Cs2RbNbOF5 [I4mm] by SCAN+rVV10 (remark: doubtful: a missing or small moment may come from starting with too little spin, or none) -> calculated VBM–CBM gap 0.0 eV
HgAlSbSe [R3m, #160] by HSE -> calculated VBM–CBM gap 0.5 eV